Computed values

formula & space group & theory & V/N [A^3/atom] \\
\hline
YHf$_3$ & P6$_3$/mmc & DFT (r2SCAN) & 24.4 \\
CuTeF$_6$ & C2/c & DFT (r2SCAN) & 14.0 \\